The reaction MoCl5 → MoCl4* + Cl* at a full inhibitor layer of acetic acid (bound by AcOH + OH* → C2H3O2* + H2O; 5.7 per nm²) on OH-covered wurtzite CoO(0001) (5.7 bridging OH/nm²) as a model for the native oxide on Co (1.40 nm² cell, gas at 10 Pa) was studied in transition-state theory on rev-vdW-DF2//r2SCAN+rVV10 (remark: not checked against measurements; a higher saddle may lie on the way; from a constrained structure, not a true saddle; its electronic state is in doubt; the adsorbed precursor is ionized, so this holds only at about one per cell; the constraint may raise the top; this method nearly closes the oxide's gap; with estimated vibrations), where its log10 of the rate constant from the adsorbed state in s⁻¹ at 400 °C equals -9.6. The reaction O-H* + HfCp(OMe)3 → O-Hf(OMe)3* + CpH (HfCp(OMe)3 = (cyclopentadienyl)trimethoxohafnium) on methylated amorphous SiO₂ with 2.8 Si-CH₃/nm² and 1.4 OH/nm² (model of SiOCH) (1.45 nm² cell, gas at 10 Pa) was studied in transition-state theory on HSE06-D3(BJ)//r2SCAN+rVV10 (remark: r2SCAN+rVV10 missed its lab check on sticking probabilities; one patch of a glass that a learned potential made; the slab may have a lower form; with estimated vibrations), where its log10 of the rate constant from the adsorbed state in s⁻¹ at 250 °C equals 4.1. Within transition-state theory on HSE06-D3(BJ)//r2SCAN+rVV10, the reaction MoCl5 → MoCl4* + Cl* at a full inhibitor layer of (dimethylamino)trimethylsilane (bound by SiMe3(NMe2) + H* → SiC3H9* + C2H7N; 2.5 per nm²) on amorphous HfO2 with 6.7 OH per nm² (1.19 nm² cell, gas at 10 Pa) (remark: not checked against measurements; one patch of a glass that a learned potential made; with estimated vibrations) is found to have a log10 of the rate constant from the adsorbed state in s⁻¹ at 400 °C of 3.2. Within transition-state theory on rev-vdW-DF2//r2SCAN+rVV10, the reaction [C6H5S]* + MoO2Cl2 → Cl* + [C6H5S]MoO2Cl at a full inhibitor layer of benzenethiol (bound by PhSH + NH2* → C6H5S* + NH3; 3.4 per nm²), less one molecule per cell, on amorphous Si₃N₄ surface with 4.3 NH₂ nm⁻² and 4.3 NH nm⁻² (1.16 nm² cell, gas at 10 Pa) (remark: not checked against measurements; its edge-sharing tetrahedra may be unusually reactive; one patch of a glass that a learned potential made; the slab has a lower form; with estimated vibrations) is found to have a log10 of the rate constant from the adsorbed state in s⁻¹ at 400 °C of -2.1. Within transition-state theory on rev-vdW-DF2//r2SCAN+rVV10, the reaction HfCpCl3 → Hf(C5H5)Cl2* + Cl* (HfCpCl3 = trichloro(cyclopentadienyl)hafnium) at a full inhibitor layer of aniline (bound by aniline → C6H6N* + ½ H2; 2.0 per nm²) on bare W(110) surface (1.48 nm² cell, gas at 10 Pa) (remark: not checked against measurements; from a constrained structure, not a true saddle; with estimated vibrations) is found to have a log10 of the rate constant from the adsorbed state in s⁻¹ at 250 °C of 13.0. Within transition-state theory on optB88-vdW//r2SCAN+rVV10, the reaction O-[C3H9Si]* + GaCl3 → O-GaCl2* + [C3H9Si]Cl at a full inhibitor layer of (dimethylamino)trimethylsilane (bound by SiMe3(NMe2) + H* → SiC3H9* + C2H7N; 2.7 per nm²), less one molecule per cell, on amorphous Al₂O₃ with 7.2×10¹⁴ OH/cm² (1.11 nm² cell, gas at 10 Pa) (remark: not checked against measurements; one patch of a glass that a learned potential made; the slab has a lower form; with estimated vibrations) is found to have a log10 of the rate constant from the adsorbed state in s⁻¹ at 250 °C of -6.2. The reaction MoO2Cl2 → MoO2Cl* + Cl* at a full inhibitor layer of methanethiol (bound by MeSH → CH3S* + ½ H2; 7.8 per nm²), less one molecule per cell, on bare Mo(110) surface (1.54 nm² cell, gas at 10 Pa) was studied in transition-state theory on rev-vdW-DF2//r2SCAN+rVV10 (remark: not checked against measurements; with estimated vibrations), where its log10 of the rate constant from the adsorbed state in s⁻¹ at 400 °C equals -1.0. The reaction [C5H7O2]* + Ru(cymene)(chd) → [C5H7O2]Ru(cymene)* + chd (Ru(cymene)(chd) = (1,3-cyclohexadiene)(p-cymene)ruthenium) at a full inhibitor layer of acetylacetone (enol) (bound by Hacac → C5H7O2* + ½ H2; 2.5 per nm²) on bare Ru(0001) surface (1.57 nm² cell, gas at 10 Pa) was studied in transition-state theory on rev-vdW-DF2//r2SCAN+rVV10 (remark: not checked against measurements; from a constrained structure, not a true saddle; the products lie above the transition state; with estimated vibrations), where its log10 of the rate constant from the adsorbed state in s⁻¹ at 250 °C equals -9.9. The reaction MoOF4 → MoF4* + O* on clean TiN(100) surface (1.16 nm² cell, gas at 10 Pa) was studied in transition-state theory on optB88-vdW//r2SCAN+rVV10 (remark: r2SCAN+rVV10 missed its lab check on sticking probabilities; with estimated vibrations), where its log10 of the rate constant from the adsorbed state in s⁻¹ at 250 °C equals -6.4. The reaction [C5H6O2]H* + MoO2Cl2 → [C5H6O2]MoOCl2(OH)* at a full inhibitor layer of acetylacetone (enol) (bound by Hacac → C5H7O2* + ½ H2; 2.4 per nm²) on bare Pt(111) surface (1.67 nm² cell, gas at 10 Pa) was studied in transition-state theory on rev-vdW-DF2//r2SCAN+rVV10 (remark: not checked against measurements; with estimated vibrations), where its log10 of the rate constant from the adsorbed state in s⁻¹ at 400 °C equals 8.0. The reaction Ru(EtCp)2 → Ru(EtCp)* + EtCp* (Ru(EtCp)2 = bis(ethylcyclopentadienyl)ruthenium) at a full inhibitor layer of 3-hexyne (bound by hexyne → C6H9* + ½ H2; 2.7 per nm²) on bare Cu(111) (1.48 nm² cell, gas at 10 Pa) was studied in transition-state theory on optB88-vdW//r2SCAN+rVV10 (remark: not checked against measurements; a surface atom is drawn up, over an unknown barrier; from a constrained structure, not a true saddle; with estimated vibrations), where its log10 of the rate constant from the adsorbed state in s⁻¹ at 250 °C equals -16.8. Within transition-state theory on ωB97M-V//r2SCAN+rVV10, the reaction Mo(CO)5* + H2 → Mo(CO)4(H2)* + CO on amorphous Ta2O5 with 4.7 OH per nm², carrying the product of Mo(CO)6 → Mo(CO)5* + CO (1.27 nm² cell, gas at 10 Pa) (remark: not checked against measurements; one patch of a glass that a learned potential made; the adsorbed and transition states count from slightly different forms of the surface; the ligand could probably leave far faster unaided; the reference surface relaxed to a lower form; the saddle may be that of another motion; the slab has a lower form) is found to have a log10 of the rate constant from the adsorbed state in s⁻¹ at 250 °C of 5.2. Within transition-state theory on rev-vdW-DF2//r2SCAN+rVV10, the reaction [C2H5O]* + Ru(EtCp)2 → EtCp* + [C2H5O]Ru(EtCp) (Ru(EtCp)2 = bis(ethylcyclopentadienyl)ruthenium) at a full inhibitor layer of ethanol (bound by EtOH → C2H5O* + ½ H2; 5.4 per nm²), less one molecule per cell, on bare Co(0001) surface (1.47 nm² cell, gas at 10 Pa) (remark: not checked against measurements; a lower path may exist; from a constrained structure, not a true saddle; the reference layer relaxed to a lower form; with estimated vibrations) is found to have a log10 of the rate constant from the adsorbed state in s⁻¹ at 250 °C of -23.7. The reaction Si-H* + MoO2Br2 → Si-(MoO2Br2·H)* on Si(100)-(2×1), with one H on each dimer atom (1.18 nm² cell, gas at 10 Pa) was studied in transition-state theory on rev-vdW-DF2//r2SCAN+rVV10 (remark: this method missed its lab check on sticking probabilities; with estimated vibrations), where its log10 of the rate constant from the adsorbed state in s⁻¹ at 250 °C equals 5.6. Within transition-state theory on optB88-vdW//r2SCAN+rVV10, the reaction MoO2Cl2 → MoO2Cl* + Cl* at a full inhibitor layer of aniline (bound by aniline + OH* → C6H6N* + H2O; 4.3 per nm²), less one molecule per cell, on amorphous InGaZnO₄ with 6.9×10¹⁴ OH/cm² (1.16 nm² cell, gas at 10 Pa) (remark: not checked against measurements; one patch of a glass that a learned potential made; the slab has a lower form; with estimated vibrations) is found to have a log10 of the rate constant from the adsorbed state in s⁻¹ at 400 °C of 4.7. The reaction MoCl5 → MoCl4* + Cl* at a full inhibitor layer of ethanol (bound by EtOH + OH* → C2H5O* + H2O; 3.4 per nm²), less one molecule per cell, on a-MoO₃ with 4.1 OH/nm² (Mo native oxide model) (1.46 nm² cell, gas at 10 Pa) was studied in transition-state theory on rev-vdW-DF2//r2SCAN+rVV10 (remark: not checked against measurements; from a constrained structure, not a true saddle; one patch of a glass that a learned potential made; the top may be a constrained point on the way into the layer; with estimated vibrations), where its log10 of the rate constant from the adsorbed state in s⁻¹ at 400 °C equals 6.5.